Simulation summary

[transition-state theory on ωB97M-V//r²SCAN+rVV10] Si(111):H with one H per top Si, etch step (*Si)GeH(OH)2 + H2O(g) → *SiH + GeH(OH)3(g) (H2O breaking the last Ge-Si back bond), surface unit cell of 1.15 nm² (remark: r2SCAN+rVV10 missed its lab check on barriers): log10 of the pseudo-first-order rate constant in s⁻¹ per free site, from the gas at 1 Torr and 25 °C = -24.0, log10 of the pseudo-first-order rate constant in s⁻¹ per free site, from the gas at 1 Torr and 250 °C = -12.9, log10 of the pseudo-first-order rate constant in s⁻¹ per free site, from the gas at 1 Torr and 600 °C = -6.9, log10 of the rate constant (s⁻¹) from the adsorbed state at 25 °C = -18.8, log10 of the rate constant (s⁻¹) from the adsorbed state at 250 °C = -5.5, log10 of the rate constant (s⁻¹) from the adsorbed state at 600 °C = 1.5
[transition-state theory on RPBE//r²SCAN+rVV10] amorphous SiO2 surface bearing 4.1 OH per square nanometer, etch step (*O)3SiF + NH3(g) → (*O)2SiF(NH2) + *OH (NH3 breaking the Si-O back bond), attack on the 1.61 Å bond of the Si with pre-reaction bonds to F (1.58 Å) and O (1.60, 1.61, 1.63 Å), in a cell of 1.45 nm² (remark: r2SCAN+rVV10 missed its lab check on barriers; a higher saddle may lie on the way; one patch of a glass that a learned potential made; one site of one small amorphous model; the reference surface relaxed to a lower form; the surface is metastable, as it has a lower form): common logarithm of the rate in s⁻¹ per empty site for crossing the barrier from the gas at 1 Torr and 25 °C = -12.5, common logarithm of the rate in s⁻¹ per empty site for crossing the barrier from the gas at 1 Torr and 250 °C = -6.5, common logarithm of the rate in s⁻¹ per empty site for crossing the barrier from the gas at 1 Torr and 600 °C = -3.2, log10 of the rate constant in s⁻¹ for reaction from the adsorbed state at 25 °C = -6.0, log10 of the rate constant in s⁻¹ for reaction from the adsorbed state at 250 °C = 1.6